First-principles data

Task: estimate the scalar-relativistic CCSD(T) result for the Fe + Ag system (two neutral atoms in free space) (lowest electronic state found, head-on collision, by centre-of-mass energy) (remark: not checked against measurements; less sure, as one determinant describes the pair poorly).
Answer: minimum internuclear distance at a collision energy of 1 eV 1.972 Å, minimum internuclear distance at a collision energy of 3 eV 1.813 Å and minimum internuclear distance at a collision energy of 30 eV 1.339 Å

Q: What does scalar-relativistic PBE0 give for the N + Ne system (two neutral atoms in free space) (lowest electronic state found, head-on collision, by centre-of-mass energy) (remark: not checked against measurements)?
A: The minimum internuclear distance at a collision energy of 1 eV is 1.862 Å, the minimum internuclear distance at a collision energy of 3 eV is 1.576 Å, the minimum internuclear distance at a collision energy of 10 eV is 1.101 Å, the minimum internuclear distance at a collision energy of 30 eV is 0.835 Å, the minimum internuclear distance at a collision energy of 100 eV is 0.612 Å and the minimum internuclear distance at a collision energy of 300 eV is 0.4359 Å.

Q: What does scalar-relativistic Hartree-Fock give for the Ne + Os system (two neutral atoms in free space) (lowest electronic state found, head-on collision, by centre-of-mass energy) (remark: not checked against measurements; lacks spin-orbit coupling, which matters here)?
A: The minimum internuclear distance at a collision energy of 1 eV is 2.222 Å, the minimum internuclear distance at a collision energy of 3 eV is 1.837 Å, the minimum internuclear distance at a collision energy of 10 eV is 1.513 Å, the minimum internuclear distance at a collision energy of 30 eV is 1.239 Å and the minimum internuclear distance at a collision energy of 100 eV is 0.961 Å.

Q: What does scalar-relativistic MP2 give for the Cu + Nb system (two neutral atoms in free space) (lowest electronic state found, head-on collision, by centre-of-mass energy) (remark: not checked against measurements; less sure, as one determinant describes the pair poorly)?
A: The minimum internuclear distance at a collision energy of 10 eV is 1.498 Å, the minimum internuclear distance at a collision energy of 30 eV is 1.281 Å and the minimum internuclear distance at a collision energy of 100 eV is 1.031 Å.

Q: What does scalar-relativistic LDA give for the Ar + V system (two neutral atoms in free space) (lowest electronic state found, head-on collision, by centre-of-mass energy) (remark: not checked against measurements)?
A: The minimum internuclear distance at a collision energy of 1 eV is 1.942 Å, the minimum internuclear distance at a collision energy of 3 eV is 1.755 Å, the minimum internuclear distance at a collision energy of 10 eV is 1.502 Å, the minimum internuclear distance at a collision energy of 30 eV is 1.232 Å, the minimum internuclear distance at a collision energy of 100 eV is 0.930 Å and the minimum internuclear distance at a collision energy of 300 eV is 0.707 Å.

Q: What does scalar-relativistic Hartree-Fock give for the O + In system (two neutral atoms in free space) (lowest electronic state found, head-on collision, by centre-of-mass energy) (remark: not checked against measurements)?
A: The minimum internuclear distance at a collision energy of 1000 eV is 0.4641 Å and the minimum internuclear distance at a collision energy of 3000 eV is 0.2996 Å.

Task: estimate the scalar-relativistic PBE0 result for the Mo + I system (two neutral atoms in free space) (lowest electronic state found, head-on collision, by centre-of-mass energy) (remark: not checked against measurements).
Answer: minimum internuclear distance at a collision energy of 1000 eV 0.710 Å and minimum internuclear distance at a collision energy of 3000 eV 0.509 Å

Task: estimate the scalar-relativistic r2SCAN result for the Ag + Re system (two neutral atoms in free space) (lowest electronic state found, head-on collision, by centre-of-mass energy) (remark: not checked against measurements).
Answer: minimum internuclear distance at a collision energy of 300 eV 0.966 Å, minimum internuclear distance at a collision energy of 1000 eV 0.733 Å and minimum internuclear distance at a collision energy of 3000 eV 0.540 Å

Task: estimate the scalar-relativistic Hartree-Fock result for the V + Pb system (two neutral atoms in free space) (lowest electronic state found, head-on collision, by centre-of-mass energy) (remark: not checked against measurements).
Answer: minimum internuclear distance at a collision energy of 300 eV 0.899 Å, minimum internuclear distance at a collision energy of 1000 eV 0.655 Å and minimum internuclear distance at a collision energy of 3000 eV 0.4688 Å

Q: What does scalar-relativistic r2SCAN give for the P + Zr system (two neutral atoms in free space) (lowest electronic state found, head-on collision, by centre-of-mass energy) (remark: not checked against measurements; r2SCAN's free Zr atom has a configuration that isn't the lowest in CCSD(T))?
A: The minimum internuclear distance at a collision energy of 1 eV is 1.725 Å, the minimum internuclear distance at a collision energy of 3 eV is 1.663 Å, the minimum internuclear distance at a collision energy of 10 eV is 1.513 Å, the minimum internuclear distance at a collision energy of 30 eV is 1.296 Å and the minimum internuclear distance at a collision energy of 100 eV is 1.029 Å.

Q: What does scalar-relativistic PBE0 give for the Si + Sc system (two neutral atoms in free space) (lowest electronic state found, head-on collision, by centre-of-mass energy) (remark: not checked against measurements)?
A: The minimum internuclear distance at a collision energy of 1000 eV is 0.4348 Å and the minimum internuclear distance at a collision energy of 3000 eV is 0.2785 Å.

Q: What does scalar-relativistic MP2 give for the Rh + Pb system (two neutral atoms in free space) (lowest electronic state found, head-on collision, by centre-of-mass energy) (remark: not checked against measurements; lacks spin-orbit coupling, which matters here; far from CCSD(T), as second order isn't enough)?
A: The minimum internuclear distance at a collision energy of 1 eV is 1.887 Å, the minimum internuclear distance at a collision energy of 3 eV is 1.831 Å and the minimum internuclear distance at a collision energy of 10 eV is 1.699 Å.